{"compound": "YbY2S4", "space_group": "No. 122", "method": "r2SCAN", "formation energy from the elements [eV per atom]": -2.4}
{"compound": "Mg14NiFeO16", "space_group": "No. 47", "method": "r2SCAN+U", "formation energy from the elements [eV per atom]": -2.8}
{"compound": "K4HCl2F", "space_group": "P2/m", "method": "r2SCAN+rVV10", "formation energy from the elements [eV per atom]": -1.9}
{"compound": "Y2Ta4Zn3C3", "space_group": "C2/c", "method": "r2SCAN", "formation energy from the elements [eV per atom]": -0.6}
{"compound": "Sr2NiRh3Sb4", "space_group": "No. 115", "method": "r2SCAN", "formation energy from the elements [eV per atom]": -0.7}
{"compound": "CoNi9Ga2", "space_group": "P4/mmm", "method": "r2SCAN", "formation energy from the elements [eV per atom]": -0.2}
{"compound": "Sc4Pt2Cu3", "space_group": "No. 164", "method": "r2SCAN", "formation energy from the elements [eV per atom]": -0.7}
{"compound": "YRu4Si2", "space_group": "No. 136", "method": "r2SCAN", "formation energy from the elements [eV per atom]": -0.6}
{"compound": "NaCO2Cl", "space_group": "C2/m", "method": "r2SCAN", "formation energy from the elements [eV per atom]": -1.6}
{"compound": "NaBeVS3", "space_group": "Cmcm", "method": "r2SCAN", "formation energy from the elements [eV per atom]": -1.2}
{"compound": "C13H18ClNO2", "space_group": "No. 2", "method": "r2SCAN+rVV10", "formation energy from the elements [eV per atom]": -0.2}
{"compound": "(C10H6)(C8H4N2)", "space_group": "No. 2", "method": "r2SCAN+rVV10", "formation energy from the elements [eV per atom]": 0.2}
{"compound": "CaPd4SnP2", "space_group": "No. 123", "method": "r2SCAN", "formation energy from the elements [eV per atom]": -0.7}
{"compound": "NbVNi14", "space_group": "No. 123", "method": "r2SCAN", "formation energy from the elements [eV per atom]": -0.1}
{"compound": "Ca2Rh4Sn3", "space_group": "No. 64", "method": "r2SCAN", "formation energy from the elements [eV per atom]": -0.7}
{"compound": "BaPdAg2Ga4", "space_group": "No. 166", "method": "r2SCAN", "formation energy from the elements [eV per atom]": -0.3}
{"compound": "EuAcS2", "space_group": "No. 123", "method": "r2SCAN+rVV10", "formation energy from the elements [eV per atom]": -2.4}
{"compound": "Mg4ZnIn4", "space_group": "No. 139", "method": "r2SCAN", "formation energy from the elements [eV per atom]": -0.1}
{"compound": "BaMgO2", "space_group": "No. 129", "method": "r2SCAN", "formation energy from the elements [eV per atom]": -2.8}
{"compound": "ScMgPt4Si2", "space_group": "Amm2", "method": "r2SCAN", "formation energy from the elements [eV per atom]": -1.0}
{"compound": "Na2AuNpO6", "space_group": "No. 12", "method": "r2SCAN", "formation energy from the elements [eV per atom]": -1.9}
{"compound": "Y10Ga3Te3", "space_group": "P-62m", "method": "r2SCAN", "formation energy from the elements [eV per atom]": -0.9}
{"compound": "CaYZn10", "space_group": "No. 47", "method": "r2SCAN", "formation energy from the elements [eV per atom]": -0.3}
{"compound": "CuC4N10H10Cl2", "space_group": "P-1", "method": "r2SCAN+rVV10", "formation energy from the elements [eV per atom]": -0.1}
{"compound": "MoC3OS2Cl7", "space_group": "No. 7", "method": "r2SCAN+U+rVV10", "formation energy from the elements [eV per atom]": -0.5}
{"compound": "(H3O)Cl·H2O", "space_group": "No. 14", "method": "r2SCAN+rVV10", "formation energy from the elements [eV per atom]": -1.0}
{"compound": "tellurium disulfide (TeS2)", "space_group": "No. 166", "method": "r2SCAN+rVV10", "formation energy from the elements [eV per atom]": 0.1}
{"compound": "HoSe2", "space_group": "No. 129", "method": "r2SCAN", "formation energy from the elements [eV per atom]": -1.8}
{"compound": "DyCo4B4", "space_group": "No. 137", "method": "r2SCAN", "formation energy from the elements [eV per atom]": -0.4}
{"compound": "Sr2ErPaS6", "space_group": "No. 14", "method": "r2SCAN+rVV10", "formation energy from the elements [eV per atom]": -2.3}
{"compound": "o-CsCu5S3", "method": "r2SCAN", "formation energy from the elements [eV per atom]": -0.5}
{"compound": "SrHf(AsO4)2", "space_group": "C2/m", "method": "r2SCAN", "formation energy from the elements [eV per atom]": -2.4}